Simulation summary

formula; space group; case; method; result
C1 Ge3 Si6 Sn2; C2; (001) biaxial strain, ε = +0.8%; DFT-r2SCAN; "d_max from Ge to its first coordination shell 2.527 angstrom; strain along the (001) plane normal -0.457 %"
Ge1 O4 Si1; Cmmm; 16 GPa; DFT-r2SCAN; "d_max from Ge to its first coordination shell 1.869 angstrom; (V − V_0)/V_0 -4.958 %"
Ge1 Si2 Sn1; Cc; -1% uniaxial deformation along [001]; DFT-HSE06; "d_max from Ge to its first coordination shell 2.631 angstrom; mean ε_trans 0.210 %"
Li2SnGeSe3S; Cm; +0.8% biaxial strain in the (100) plane; DFT-r2SCAN; "d_max from Ge to its first coordination shell 2.377 angstrom; strain along the (100) plane normal -0.765 %"
titanite-type CaGe₂O₅; C2/c; -1% uniaxial deformation along [010]; DFT-r2SCAN; "d_max from Ge to its first coordination shell 1.944 angstrom; mean ε_trans 0.296 %"
GeSi3C3Sn; Cm; +0.5% biaxial strain in the (010) plane; DFT-r2SCAN; "d_max from Ge to its first coordination shell 2.442 angstrom; strain along the (010) plane normal -0.206 %"
C1 Ge2 Si2 Zr1; Imm2; (100) biaxial strain, ε = +3%; DFT-r2SCAN; "d_max from Ge to its first coordination shell 2.539 angstrom; strain along the (100) plane normal -1.270 %"
Ge1 Si5; Imm2; 6 GPa; DFT-r2SCAN; "d_max from Ge to its first coordination shell 2.356 angstrom; (V − V_0)/V_0 -5.532 %"
Ge1 Na2 Pb1 Se4; Cm; (010) biaxial strain, ε = +1.5%; DFT-HSE06; d_max from Ge to its first coordination shell 2.408 angstrom
Sn3SiGe4; Cm; -1.5% uniaxial strain along [001]; DFT-r2SCAN; "d_max from Ge to its first coordination shell 2.657 angstrom; mean ε_trans 0.366 %"
orthorhombic ZnGeN₂; -; (001) biaxial strain, ε = +1.5%; DFT-r2SCAN; "d_max from Ge to its first coordination shell 1.881 angstrom; strain along the (001) plane normal -0.727 %"
Ge2 La2 Sc1 Zr1; Immm; 2 GPa; DFT-r2SCAN; "d_max from Ge to its first coordination shell 3.282 angstrom; (V − V_0)/V_0 -2.902 %"
As2 Au1 Ge1; C2/m; (010) biaxial strain, ε = -0.75%; DFT-PBEsol; "d_max from Ge to its first coordination shell 2.743 angstrom; strain along the (010) plane normal 0.736 %"
BiSbGeO5; Cm; +1.6% uniaxial strain along [001]; DFT-r2SCAN; "d_max from Ge to its first coordination shell 1.796 angstrom; mean ε_trans -0.260 %"
Ge2 Ru1; C2/m; -0.5% uniaxial deformation along [100]; DFT-r2SCAN; "d_max from Ge to its first coordination shell 3.339 angstrom; mean ε_trans 0.127 %"
Ba1 Cu2 Ge1 Se4; I222; (001) biaxial strain, ε = +1.5%; DFT-r2SCAN; "d_max from Ge to its first coordination shell 2.388 angstrom; strain along the (001) plane normal -1.184 %"
Cd4 Ge1 O8 Sn1; C2/m; (010) biaxial strain, ε = +1.5%; DFT-HSE06; "d_max from Ge to its first coordination shell 2.015 angstrom; strain along the (010) plane normal -1.645 %"
Ge1 In2 Pb1 Te2; Cm; (001) biaxial strain, ε = +2%; rVV10; "d_max from Ge to its first coordination shell 2.791 angstrom; strain along the (001) plane normal -1.346 %"
Ge3 Se3 Sn1 Te1; Pm; (001) biaxial strain, ε = -0.8%; r²SCAN+rVV10; "d_max from Ge to its first coordination shell 2.764 angstrom; strain along the (001) plane normal 0.381 %"
K2GeBr4; C2/m; +0.5% biaxial strain in the (001) plane; DFT-r2SCAN; "d_max from Ge to its first coordination shell 2.858 angstrom; strain along the (001) plane normal -0.356 %"
Ge3 Si3 Sn2; Pm; +1% uniaxial deformation along [001]; DFT-r2SCAN; "d_max from Ge to its first coordination shell 2.653 angstrom; mean ε_trans -0.180 %"
Cu2GeS2Se; Imm2; +1% biaxial strain in the (001) plane; DFT-r2SCAN; "d_max from Ge to its first coordination shell 2.470 angstrom; strain along the (001) plane normal -1.193 %"
orthorhombic Cu₃Ge; -; (010) biaxial strain, ε = +3%; DFT-r2SCAN; "d_max from Ge to its first coordination shell 2.701 angstrom; strain along the (010) plane normal -2.955 %"
SiGe; Imm2; -2.4% biaxial strain in the (001) plane; DFT-r2SCAN; "d_max from Ge to its first coordination shell 2.455 angstrom; strain along the (001) plane normal 1.671 %"